Simulation summary

Compound  System  Theory  Remark  Result
gaseous SrCl2⁺  doublet, cation of: strontium dichloride  ωB97X-D3(BJ)  -  zero-point energy 0.048 eV
gaseous GeH2(SiH3)  name: dihydrido(silyl)germanium  ωB97X-D3(BJ)  -  zero-point energy 1.065 eV; lowest harmonic wavenumber 123 cm-1; highest harmonic wavenumber 2258 cm-1
gaseous SF4Cl⁻  singlet, anion of: chlorotetrafluorosulfur  ωB97X-D3(BJ)  -  zero-point energy 0.321 eV; lowest harmonic wavenumber 134 cm-1; highest harmonic wavenumber 833 cm-1
gaseous Zn(acac)⁻  singlet, anion of: (acetylacetonato)zinc  ωB97X-D3(BJ)  -  zero-point energy 3.014 eV
gaseous TeMe(vinyl)⁻  doublet, in loosely held pieces, anion of: methyl(vinyl)tellurium  ωB97X-D3(BJ)  the ion is at best metastable  zero-point energy 1.966 eV
gaseous Cr(acac)⁻  septet, anion of: (acetylacetonato)chromium  ωB97X-D3(BJ)  -  zero-point energy 3.033 eV
gaseous SbH2(iPr)⁺  doublet, cation of: dihydrido(isopropyl)antimony  ωB97X-D3(BJ)  -  zero-point energy 2.919 eV
gaseous Y(MeCp)2⁻  singlet, anion of: bis(methylcyclopentadienyl)yttrium  ωB97X-D3(BJ)  -  zero-point energy 6.060 eV